According to r2SCAN+U, triclinic Li4Fe(As3O9)2·4H2O in P-1, No. 2 (remark: without scattering by spins) has a lattice thermal conductivity along a at 300 K by the Boltzmann equation in r2SCAN+U of 1.19 W/(m K), a lattice thermal conductivity along b at 300 K by the Boltzmann equation in r2SCAN+U of 1.32 W/(m K), a lattice thermal conductivity along c at 300 K by the Boltzmann equation in r2SCAN+U of 1.22 W/(m K), a lattice thermal conductivity in its best direction at 300 K by the Boltzmann equation in r2SCAN+U of 1.42 W/(m K) and a mean lattice thermal conductivity with one isotope of each element at 300 K by the Boltzmann equation in r2SCAN+U of 1.26 W/(m K). According to DD-r2SCANH with spin-orbit coupling, spinel CdSc2Se4 has an excess of the least direct gap over the band gap by DD-r2SCANH of 0.00 eV. At the hybrid DFT (HSE06) level, orthorhombic Nb2SbO6F in Imma, No. 74 shows a computed band gap of 3.08 eV. At the DFT (r2SCAN) level, the (011) surface of Lu2ZrO5 in Cmcm shows a surface energy of 1.15 J/m². According to DFT (r2SCAN), tetragonal Fe5Ni7 in P4/mmm, No. 123 has a bulk modulus of 201 GPa. According to DFT (r2SCAN), Heusler Co2VAl has an energy of formation of -0.44 eV per atom. According to r2SCAN+rVV10, tetradymite-type Sb2Te2Se has a lattice thermal conductivity in its best direction at 300 K by the Boltzmann equation in r2SCAN of 2.55 W/(m K). According to DFT (r2SCAN), the tetragonal BaInGeF (101) surface in P4/nmm, No. 129 has a surface energy of 0.55 J/m². According to r2SCAN+rVV10, tetragonal Ag2CdSnTe4 in I-42m, No. 121 has a lattice thermal conductivity along a at 300 K by the Boltzmann equation in r2SCAN of 0.98 W/(m K), a lattice thermal conductivity along b at 300 K by the Boltzmann equation in r2SCAN of 0.98 W/(m K), a lattice thermal conductivity along c at 300 K by the Boltzmann equation in r2SCAN of 0.82 W/(m K), a free path beyond which half of the heat is carried at 300 K by the Boltzmann equation in r2SCAN of 17.4 nm, a mean lattice thermal conductivity with one isotope of each element at 300 K by the Boltzmann equation in r2SCAN of 0.93 W/(m K) and a share of the heat-carrying phonons' scattering that is by four-phonon collisions at 300 K by the Boltzmann equation in r2SCAN of 36.5 %. At the DFT (r2SCAN) level, ThAl in Cmcm shows a density of 7.97 g/cm³, an energy above competing phases of 12 meV/atom, a cohesive energy of 5.13 eV/atom and a states at Fermi level of 0.61 per eV per atom. Experiment gives it a density of 8.111 g/cm³ (X-ray density). According to DFT (r2SCAN), Co4Be3B in P4/mmm has a density of 6.92 g/cm³, an energy above competing phases of 41 meV/atom, a cohesive energy of 4.76 eV/atom and a states at Fermi level of 0.48 per eV per atom. At the HSE06, on the structure from r2SCAN, of the electrons alone, at long wavelengths level, trigonal FeZrSbO6 in P312, No. 149 shows a birefringence of 0.082 and a refractive index of 2.122.